## MgK2GeS4 (100) (space group C2), 3.5 Å film
WC results
electron affinity: 2.96 eV

## Al3Pt2 (space group C2/m)
HSE06 results
volume: 15.9 Å³/atom

## ordered Hf0.8Zr0.2Co (110) (space group P4/mmm), 4.4 Å film
PBEsol results
work function: 3.81 eV

## AgGaOS (space group P21/c), (110) surface, 9.2 Å film
HSE06 results
electron affinity: 3.84 eV

## Zn2Hf3Y2 (space group R3m), point defect In_Zn (next to 4 Hf, 4 Y and 3 Zn), 1 in 8
optB88-vdW results
density of states within about 0.4 eV of the Fermi level: 0.748 states/eV per atom

## InNaSe2 (space group R-3m)
r2SCAN results
lattice constant a: 3.996 Å
lattice constant c: 20.85 Å
experiment: a = 3.972, c = 20.89 Å (CsCl2I type)

## Ba2Cu3O5 (space group Cmmm), (100) surface, 5.9 Å film
HSE06 results
work function: 3.62 eV

## CoRb2I4 (space group P2_1/m)
evGW@r2SCAN results
calculated widest gap near the Fermi level: 5.372 eV
calculated gap between filled and empty levels: 5.372 eV

## Bi2SrBaLi2 (11-20) (space group P-3m1), 4.9 Å film
PBEsol results
surface energy: 0.56 J/m2

## Ge10Si5C (space group Pm), neutral point defect Si_C, 64-atom cell, from the pure elements
PET-MAD-S 1.6 (machine-learned potential) results
formation energy: -2.87 eV

## wolframite-type TaScO4, point defect Ce_Sc, 1 in 4
HLE17 results
calculated widest gap near the Fermi level: 1.590 eV
calculated gap between filled and empty levels: 1.262 eV

## Ru2HfSi2 (space group I4/mmm)
rMS-RPBEl results
density of states within about 0.4 eV of the Fermi level: 0.374 states/eV per atom

## Al3Cu2Ni2 (space group R3m)
PBEsol results
lowest optical phonon at the zone centre (negative if imaginary): 66.70 cm⁻¹

## ordered In0.6Al0.4Sb (space group Cm), neutral point defect In_Al (site 1 of 2), 30-atom cell
r2SCAN results
calculated widest gap near the Fermi level: 0.635 eV
calculated gap between filled and empty levels: 0.635 eV

## Y6C2N (space group C2/m), (010) surface, 7.1 Å film
HSE06 results
calculated band gap: 0.00 eV

## InAgSr6 (space group C2/m)
r2SCAN results
lattice constant a: 8.206 Å
lattice constant b: 8.206 Å
lattice constant c: 11.16 Å